Compound & System & Theory & Remark & Result \\
\hline
InGaZnO4 (amorphous) & O atom (neighbours Ga at 1.86 Å (which has 5 O), Ga at 2.01 Å (5 O), In at 2.11 Å (5 O); H at 2.21 Å; 2.21 Å from the defect) at an O vacancy holding one H (charge -1; as H on metal; the missing O was bonded to 1 In, 1 Ga and 1 Zn; nearest metals In at 1.5 Å, Ga at 1.6 Å, Ga at 2.6 Å, Ga at 3.5 Å and Ga at 3.6 Å) & HSE06 ΔSCF on r²SCAN geometries & not checked against measurements; a learned potential made the glass; the structure isn't a minimum in HSE06; metals trap two of the electrons, and in HSE06 such forms are almost never as stable as charge +1; without the cell's charged background, about 0.2 eV higher per unit of positive charge & core-level O 1s binding-energy shift (relative to its element's mean in the defect-free film) -0.93 eV \\
amorphous SiO2 with 2.1 OSiMe3 and 2.1 OH per nm² & O atom (in O4Ru; bonded to Ru, and to Si of the surface) of reacted RuO4 (turned into CH3O4Ru (with CH3 from the slab, on Si)), surface coverage 0.69 nm⁻² & r²SCAN ΔSCF on r²SCAN+rVV10 geometries & not checked against measurements; one small patch, and a learned potential made the glass; the surface is metastable, as it has a lower form; other products may be lower & core-level O 1s binding-energy shift (relative to O bonded to Ru in gaseous RuO4) -2.93 eV; initial-state part of the O 1s shift (relative to O bonded to Ru in gaseous RuO4) -2.41 eV; final-state (screening) part of the O 1s shift (relative to O bonded to Ru in gaseous RuO4) -0.52 eV \\